Q: What does r2SCAN + T-matrix and Boltzmann transport give for a Nb-for-C substitution in zinc-blende SiC (defect charge +3, off-center Nb resembling an interstitial next to a vacancy, scattering by free carriers excluded, 1e20 defects per cm³) (remark: this method missed its lab check on dopants that give free carriers; may not be converged in the phonon mesh)?
A: The κ_lat at room temperature with the defects modeled as pure mass disorder is 214 W/(m K).

Task: estimate the HSE06 (partly with r2SCAN force constants) + T-matrix and Boltzmann transport result for Zn on Ga's site in α-Ga2O3 [R-3c] (charge -1, no free-carrier scattering, 1e20 defects/cm³) (remark: the same calculation in r2SCAN missed its lab check on dopants that give free carriers; the defect's scattering is probably a little low).
Answer: lattice thermal conductivity perpendicular to the c axis at room temperature 13.9 W/(m K) and lattice thermal conductivity along the c axis at room temperature 15.3 W/(m K)

Task: estimate the HSE06 (partly with r2SCAN force constants) + T-matrix and Boltzmann transport result for a W-for-Al substitution in wurtzite AlN [#186] (isotropic average, defect density 1e20 cm-3, +1 charge state, 2 unpaired spins, electron-phonon scattering not included) (remark: the same calculation in r2SCAN missed its lab check on dopants that give free carriers; leaves out scattering by the defect's spin or reorientation).
Answer: κ_lat at room temperature with the defects modeled as pure mass disorder 121 W/(m K)

Task: estimate the PBEsol (partly with r2SCAN force constants) + T-matrix and Boltzmann transport result for As on Al's site in α-Al2O3 [R-3c] (charge -2, As relaxed off the site, no free-carrier scattering, 1e20 defects/cm³, averaged over directions) (remark: the same calculation in r2SCAN missed its lab check on dopants that give free carriers).
Answer: κ_lat at room temperature with the defects modeled as pure mass disorder 31.3 W/(m K)

Task: estimate the r2SCAN + T-matrix and Boltzmann transport result for Ba at a substitutional site in diamond (C) (defect conc. 1E20/cm³, charge 0) (remark: this method missed its lab check).
Answer: κ_lat at room temperature with the defects modeled as pure mass disorder 513 W/(m K) and phonon thermal conductivity at room temperature with defect-induced force-constant changes but no mass difference 734 W/(m K)

Task: estimate the r2SCAN + T-matrix and Boltzmann transport result for a Mg-for-In substitution in GaInZnO4 [#160] (ordered approximant, 1e20 defects/cc, each with charge +1, excl. free-carrier scattering, directional avg.) (remark: this method missed its lab check on dopants that give free carriers; the real, disordered material conducts heat much less well).
Answer: κ_lat at room temperature with the defects modeled as pure mass disorder 23.1 W/(m K)